compound & symmetry & case & theory & remark & static dielectric constant κ & measured \\
\hline
Lu2BiAsO8 & C2 & - & PBEsol & - & 19.5 & - \\
YScO3 & R3c & - & r²SCAN & - & 17.5 & YScO3 (amorphous): static permittivity = 17 (film) \\
Mg2CdZnTe3Se & Pmm2 & - & r²SCAN & - & 9.1 & - \\
Cs5CuO2Te & P4/mmm & P = 1 GPa & r²SCAN+D3(BJ)-ATM & doubtful & 9.3 & - \\
Ag3TiF7 & R3m & - & r²SCAN & - & 9.2 & - \\
Na2Al2OSe3 & C2 & - & r²SCAN+D4 & - & 9.3 & - \\
NaLaSSe & R3m & - & PBEsol & - & 14.4 & - \\
Sr5Te2S2Se & C2/m & - & PBEsol & - & 12.4 & - \\
MgCdZnO3 & P-3m1 & -3% uniaxial strain along [0001], other dimensions held & r²SCAN & - & 15.2 & - \\
KMgZnBO3Br2 & R3 & - & r²SCAN & - & 4.5 & - \\
Al4NP2As & Pmm2 & -0.5% uniaxial strain parallel to [001] & PBEsol & doubtful & 12.9 & - \\
Ti2PtNiGe2 & R3m & -2% uniaxial strain parallel to [0001] & r²SCAN & - & 24.9 & - \\